First-principles data

Crystal, Space group, System, Theory, Result
GaBi2Te, P4/mmm, -, r²SCAN+rVV10, magnetic moment per atom 0.00 Bohr magnetons per atom
Ag4Bi2O5, Pnna, -, r²SCANh, magnetic moment per atom 0.00 Bohr magnetons per atom
GaAlBi2, R3m, -, Boltzmann equation in r²SCAN+rVV10, fractional contribution of intermode tunnelling to κ_ph at T = 300 K from the phonon Boltzmann equation in r2SCAN 0.21 %; average relative linewidth ⟨Γ/ω⟩ at 300 K from the r2SCAN phonon Boltzmann equation 0.52 %
KLiZnO2, C2/m, -, r²SCAN+rVV10, "κ_L along a at 300 K (BTE, r2SCAN) 3.74 W m⁻¹ K⁻¹; lattice thermal conductivity along the b axis at 300 K (BTE, r2SCAN) 6.66 W m⁻¹ K⁻¹; κ_L along c at 300 K (r2SCAN-BTE) 3.30 W m⁻¹ K⁻¹; phonon mean-free-path at a normalised accumulated thermal conductivity of 0.5 at 300 K (Peierls–Boltzmann equation, r²SCAN) 16.9 nm; average lattice thermal conductivity κ_L at 300 K without isotope scattering (Boltzmann transport equation, r2SCAN) 4.47 W m⁻¹ K⁻¹; 4-phonon to total scattering rate ratio for heat-carrying modes (phonon BTE, r2SCAN, 300 K) 12.0 %"
Sc2UO6, P42/mnm, -, Boltzmann equation in r²SCAN, "fractional contribution of intermode tunnelling to κ_ph at T = 300 K from the phonon Boltzmann equation in r2SCAN 5.21 %; κ_L anisotropy (max/min) at 300 K from the r²SCAN phonon BTE 1.05; minimum over directions of the lattice thermal conductivity κ_l at 300 K from r2SCAN Boltzmann transport 8.52 W m⁻¹ K⁻¹; average relative linewidth ⟨Γ/ω⟩ at 300 K from the r2SCAN phonon Boltzmann equation 1.82 %; κ_l,avg at T = 300 K (r²SCAN) 8.82 W m⁻¹ K⁻¹"
Sm6OsO12, R-3, -, "Meep, on r²SCAN with the gap of HSE06", wire grid polarizer contrast ratio at 365 nm 4.3 dB; TM transmittance of the wire-grid polarizer at 365 nm 86 %
Ba6ZrS8, Fm-3m, -, HSE06 hybrid DFT, theoretical band gap 3.18 eV
Ba2YInSe5, Cmc2_1, -, "AMSET without the carriers' screening of phonons (r²SCAN's bands fitted to HSE06's, with spin-orbit coupling)", "hole mobility at 600 K (AMSET) 3 cm² V⁻¹ s⁻¹; p-type PF_max (AMSET, 600 K) 2.2 μW/(cm K²); AMSET thermopower at 600 K for 10¹⁹ cm⁻³ hole doping 407 μV/K; peak p-type ZT at 600 K with an assumed lattice thermal conductivity 0.13; second-best-axis μ_p at 600 K computed with AMSET 2 cm² V⁻¹ s⁻¹; polar optical phonon scattering rate of holes in the pure crystal at 600 K 446.7 per ps"
orthorhombic Bi2SiO5, Cmc2_1, -, r2SCAN meta-GGA, rigidity modulus 51 GPa; Young's modulus 125 GPa
BaCu, P6_3/mmc, "wavelength: 633, thickness: 10", r²SCAN+rVV10, CIELAB b* 16; chroma C* 16; solar absorptance of a flat surface 41 %; daylight transmittance at a film thickness of 10 nm 50 %; spectral bandwidth of optical hyperbolicity 0.00 eV; polarised reflectance contrast ΔR at 633 nm 12 points
Li2ZnSiSe4, I-42m, -, r²SCAN+rVV10, bulk modulus 44 GPa
ScHf2N3, P-3m1, -, "the bands' velocities (r²SCAN, with PBEsol's spin-orbit correction)", r2SCAN plasma frequency 7.07 eV